[r2SCAN meta-GGA] Nb3AsTe3 (space group P63/m), Sn substituting for As, 1 in 6: electronic DOS in a window of about ±0.4 eV centered on the Fermi energy = 0.421 states/eV per atom
[DFT (PBEsol)] ScCu2Si (space group No. 63), Sn dopant on a Si site, on 1 of 8 sublattice sites: electronic DOS in a window of about ±0.4 eV centered on the Fermi energy = 0.437 states/eV per atom
[HISS] Hf2Ti3C4 (space group No. 12): electronic DOS in a window of about ±0.4 eV centered on the Fermi energy = 0.196 states/eV per atom
[MS-B86bl] MnAl12 (space group Im-3): electronic DOS in a window of about ±0.4 eV centered on the Fermi energy = 0.283 states/eV per atom
[AM05] HfZr2 (space group No. 189), Ta dopant on a Zr site (next to 6 Hf and 6 Zr), 25% Ta substitution: electronic DOS in a window of about ±0.4 eV centered on the Fermi energy = 1.196 states/eV per atom
[WC] BaInBi4 (space group No. 216): electronic DOS in a window of about ±0.4 eV centered on the Fermi energy = 0.501 states/eV per atom
[DFT (PBEsol)] V2Al3 (space group No. 83): electronic DOS in a window of about ±0.4 eV centered on the Fermi energy = 0.718 states/eV per atom
[DFT (PBEsol)] Y5In3 (space group No. 15), Zr dopant on an Y site (6-fold site), on 1 of 20 sublattice sites (remark: doubtful: the average over energy may be far from the value at the Fermi level itself, and can even change the other way): electronic DOS in a window of about ±0.4 eV centered on the Fermi energy = 0.982 states/eV per atom
[r2SCAN meta-GGA] Ba2Ga3Si (space group P-6m2), Cu substituting for Si, 1 in 4: electronic DOS in a window of about ±0.4 eV centered on the Fermi energy = 0.538 states/eV per atom
[r²SCAN+SOC] La8As3Se5 (space group No. 166): electronic DOS in a window of about ±0.4 eV centered on the Fermi energy = 0.475 states/eV per atom
[HSE06 hybrid DFT] Ir2Zn2Ga (space group No. 127), In dopant on a Zn site, on 1 of 12 sublattice sites: electronic DOS in a window of about ±0.4 eV centered on the Fermi energy = 0.207 states/eV per atom
[r2SCAN meta-GGA] Cu2GeS3 (space group Cm), Ru substituting for Ge, 1 in 5: electronic DOS in a window of about ±0.4 eV centered on the Fermi energy = 0.175 states/eV per atom
[BEEF-vdW] SrPdSb (space group P63/mmc), Bi substituting for Sb, 1 in 8: electronic DOS in a window of about ±0.4 eV centered on the Fermi energy = 0.752 states/eV per atom
[r²SCAN+SOC] ZrSbSe (space group No. 12), Ge dopant on a Sb site, on 1 of 10 sublattice sites: electronic DOS in a window of about ±0.4 eV centered on the Fermi energy = 0.219 states/eV per atom
[DFT (PBEsol)] Ca5Mg (space group No. 187), Ag dopant on a Mg site, on 1 of 4 sublattice sites: electronic DOS in a window of about ±0.4 eV centered on the Fermi energy = 1.202 states/eV per atom
[mBEEF] NbVAl2 (space group P4/mmm): electronic DOS in a window of about ±0.4 eV centered on the Fermi energy = 0.630 states/eV per atom
[r2SCAN meta-GGA] MoP2 (molybdenum diphosphide) (space group No. 36), Cr dopant on a Mo site, on 1 of 12 sublattice sites: electronic DOS in a window of about ±0.4 eV centered on the Fermi energy = 0.172 states/eV per atom
[r²SCAN-L] Ni5Al3 (space group No. 55): electronic DOS in a window of about ±0.4 eV centered on the Fermi energy = 0.456 states/eV per atom
[HSE06 hybrid DFT] Ti3VSi2Ge2 (space group Pmmm), neutral V-on-Ti antisite (site 2 of 3), 32-atom cell: electronic DOS in a window of about ±0.4 eV centered on the Fermi energy = 0.419 states/eV per atom
[HSE06 hybrid DFT] CoPd (space group P3m1), Li substituting for Pd (site 3 of 6), 16.7% Li (remark: doubtful: the cells may be in different spin or electronic states, so their differences needn't come from the stated change): electronic DOS in a window of about ±0.4 eV centered on the Fermi energy = 0.370 states/eV per atom, spin polarisation of the electronic states near the Fermi level = -34.87 %, net spin magnetic moment per cell = 13.61 μB
[optB88-vdW] Sc2WBiO8 (space group No. 65), neutral vacancy on the Sc sublattice, supercell of 24 atoms: electronic DOS in a window of about ±0.4 eV centered on the Fermi energy = 0.472 states/eV per atom
[DFT (PBEsol)] ScTi2Ru3 (space group No. 123), Au dopant on a Ru site (next to 6 Ru and 8 Ti), on 1 of 12 sublattice sites (remark: doubtful): electronic DOS in a window of about ±0.4 eV centered on the Fermi energy = 0.355 states/eV per atom
[HSE06 hybrid DFT] CsCl-type ScPd, neutral interstitial O atom, supercell of 32 atoms: electronic DOS in a window of about ±0.4 eV centered on the Fermi energy = 0.484 states/eV per atom
[MS-PBEl] RuFeP2 (space group No. 26): electronic DOS in a window of about ±0.4 eV centered on the Fermi energy = 0.342 states/eV per atom, spin polarisation of the electronic states near the Fermi level = -23.54 %, largest single-site spin moment (m_max) = 0.335 μB
[DFT (PBEsol)] Ru11Rh3 (space group No. 156), Ag dopant on a Ru site (site 11 of 11), 3.03% Ag substitution: electronic DOS in a window of about ±0.4 eV centered on the Fermi energy = 0.915 states/eV per atom
[DFT (PBEsol)] Hf3InN2 (space group P63/mmc), Cd substituting for In, 1 in 6: electronic DOS in a window of about ±0.4 eV centered on the Fermi energy = 0.464 states/eV per atom
[SOGGA] YCu2Bi2Te2O4 (space group No. 139), neutral vacancy on the Bi sublattice, supercell of 33 atoms: electronic DOS in a window of about ±0.4 eV centered on the Fermi energy = 0.391 states/eV per atom
[r²SCAN+rVV10] Mo2CrPtN (space group No. 123), neutral vacancy on the N sublattice, supercell of 30 atoms (remark: doubtful): electronic DOS in a window of about ±0.4 eV centered on the Fermi energy = 0.718 states/eV per atom, spin polarisation of the electronic states near the Fermi level = -9.54 %, net spin magnetic moment per cell = 5.784 μB, largest single-site spin moment (m_max) = 2.236 μB
[HSE06 hybrid DFT] Ti2NbRuAl4 (space group Pmmm), Ta substituting for Nb, 1 in 4: electronic DOS in a window of about ±0.4 eV centered on the Fermi energy = 0.489 states/eV per atom
[DFT (PBEsol)] La2Pt3NiIn2 (space group No. 156), neutral In-on-Ni antisite defect, supercell of 32 atoms: electronic DOS in a window of about ±0.4 eV centered on the Fermi energy = 0.542 states/eV per atom
[MS-PBEl] W2TiVO8 (space group No. 25): electronic DOS in a window of about ±0.4 eV centered on the Fermi energy = 0.334 states/eV per atom, spin polarisation of the electronic states near the Fermi level = 44.51 %, largest single-site spin moment (m_max) = 2.231 μB
[r2SCAN meta-GGA] FeSn2 (iron distannide) (space group No. 69), Ca dopant on a Sn site (site 1 of 2), on 1 of 24 sublattice sites: electronic DOS in a window of about ±0.4 eV centered on the Fermi energy = 0.448 states/eV per atom, spin polarisation of the electronic states near the Fermi level = 0.50 %, net spin magnetic moment per cell = 0.594 μB, largest single-site spin moment (m_max) = 2.625 μB